Q: What does ωB97X-D3(BJ) give for the protonolysis reaction ScH2Cl(g) + H2(g) → ScH3(g) + HCl(g)?
A: The d(Sc–H) of the new bond in the first product is 1.82 Å, the Mayer bond order of the new Sc-H bond in the first product is 0.96, the Hirshfeld charge q(Sc) in the first product is 0.73 e, the H-Cl bond length in the second product (bond formed by the reaction) is 1.28 Å and the Mayer bond order (MBO) of the newly formed H–Cl bond in the second product is 0.99.